{"compound": "C12H6Li2O4", "space_group": "P21/c", "system": "electrons", "method": "HSE06 + spin-orbit coupling", "Seebeck coefficient at 600 K (doping 1e+18 per cm³) [μV/K]": -745, "Seebeck coefficient at 600 K (doping 1e+19 per cm³) [μV/K]": -546, "Seebeck coefficient at 600 K (doping 1e+20 per cm³) [μV/K]": -348, "Seebeck coefficient at 600 K (doping 1e+21 per cm³) [μV/K]": -149}
{"compound": "NiCoGaO4", "space_group": "P4122, no. 91", "method": "r2SCAN+U", "rms displacement at 298 K (Ni, c) [Å]": 0.061, "rms displacement at 298 K (Ni, perpendicular to c) [Å]": 0.060, "rms displacement at 298 K (Co, c) [Å]": 0.050, "rms displacement at 298 K (Co, perpendicular to c) [Å]": 0.050, "rms displacement at 298 K (Ga, c) [Å]": 0.059, "rms displacement at 298 K (Ga, perpendicular to c) [Å]": 0.058}